Computed values

DD-RSH-CAM gives a Ti atom occupying a Si lattice site in zircon-type ZrSiO$_{4}$ (remark: this charge state isn't settled) a Ti–O nearest-neighbour bond length for charge +2 of 1.75 Å, a magnitude of the Ti displacement from its lattice site for defect charge +2 of 1.04 Å, a Ti–O nearest-neighbour bond length for charge 0 of 1.77 Å, a magnitude of the Ti displacement from its lattice site for defect charge 0 of 0.00 Å, a Ti–O nearest-neighbour bond length for charge -1 of 1.85 Å and a magnitude of the Ti displacement from its lattice site for defect charge -1 of 0.00 Å.